Computed values

compound	system	method	remark	relative change in interlayer spacing from the bulk value for cation layers 7 and 8 (layer 1 at the positive face of the polarisation) [%]
polar o-phase (Pca21) Hf0.5Zr0.5O2 (101) film with 8 layers of metal ions and vacuum on both sides	polarization along c, alternating Hf and Zr planes, 3 O replaced by NH per 37 Å² cell on each surface	r2SCAN+rVV10	not checked against measurements; it may have no barrier to the lower form; only metastable	-10.4